First-principles data

CaO4Cl2 (Ccce) / rVV10 / hole mass (harmonic mean over directions) 3.269 m_e
Nb8Ge (Fmmm), (110) surface, 8.3 Å film / r2SCAN+rVV10 / surface energy 2.54 J/m²